{"formula": "KBiSnI6", "sg": "P312", "xc": "r2SCAN+rVV10", "E(VB) − E(VB−1) [eV]": 0.71}
{"formula": "Ag5SbS4", "sg": "Immm", "xc": "DFT-r2SCAN", "E(VB) − E(VB−1) [eV]": 0.81}
{"formula": "Cs2CeGe3O9", "sg": "P63/m", "xc": "DFT-r2SCAN", "E(VB) − E(VB−1) [eV]": 0.00}
{"formula": "Ti3GeO8", "sg": "C222", "xc": "DFT-r2SCAN", "E(VB) − E(VB−1) [eV]": 0.12}
{"formula": "RbLaMgSe3", "sg": "Cmcm", "xc": "r2SCAN+rVV10", "E(VB) − E(VB−1) [eV]": 0.00}
{"formula": "CuAuNb2S4", "sg": "P-3m1", "xc": "DFT-r2SCAN", "E(VB) − E(VB−1) [eV]": 0.00}
{"formula": "C16H16O2S", "sg": "P-1", "xc": "r2SCAN+rVV10", "E(VB) − E(VB−1) [eV]": 0.01}
{"formula": "KSb2O4(PO4)", "sg": "C2/c", "xc": "DFT-r2SCAN", "E(VB) − E(VB−1) [eV]": 0.00}
{"formula": "NaS3", "sg": "P2_1/c", "xc": "DFT-r2SCAN", "E(VB) − E(VB−1) [eV]": 0.08}
{"formula": "ordered Hf0.5Zr0.5O2", "sg": "P4/nbm", "xc": "DFT-r2SCAN", "E(VB) − E(VB−1) [eV]": 0.00}
{"formula": "K3Dy2TmO6", "sg": "C2/m", "xc": "DFT-r2SCAN", "E(VB) − E(VB−1) [eV]": 0.00}
{"formula": "K4As2O5", "sg": "Cm", "xc": "DFT-r2SCAN", "E(VB) − E(VB−1) [eV]": 0.45}